{"compound": "triclinic Te₂O₃F₂", "space_group": "P1̄", "system": "N_O defect, 2i Wyckoff site with reduced coordinates (0.39, 0.15, 0.07)", "method": "r²SCAN+rVV10 with HSE06 band edges", "remark": "further charges may be stable", "zero-phonon line for electron capture in charge state 0 [eV]": 3.18, "Franck-Condon shift dFC for capture of an electron by a center of charge 0 [eV]": 1.23, "mean energy of the phonons coupled to electron capture by a center of charge 0 [meV]": 47, "lower bound on the Huang–Rhys factor S for electron capture in charge state 0": 26.3, "classical barrier for nonradiative electron capture in the 0 charge state [eV]": 0.77, "Eem (radiative e⁻ capture, initial charge 0) [eV]": 1.95}
{"compound": "ilmenite magnesium metastannate", "system": "V_Mg defect", "method": "r²SCAN with HSE06 band edges", "zero-phonon line for electron capture in charge state -1 [eV]": 2.38, "Franck-Condon shift dFC for capture of an electron by a center of charge -1 [eV]": 1.11, "mean energy of the phonons coupled to electron capture by a center of charge -1 [meV]": 59, "lower bound on the Huang–Rhys factor S for electron capture in charge state -1": 18.9, "classical barrier for nonradiative electron capture in the -1 charge state [eV]": 0.36, "Eem (radiative e⁻ capture, initial charge -1) [eV]": 1.26}